## triclinic ZnGa2STe2Se in #1, -1.6% (100) biaxial strain
HSE06 results
calculated band gap: 1.78 eV

## tetragonal HfTa2W3C6 in #123, constrained to the HfTa2Nb3C6 lattice
HSE06 results
calculated band gap: 0.00 eV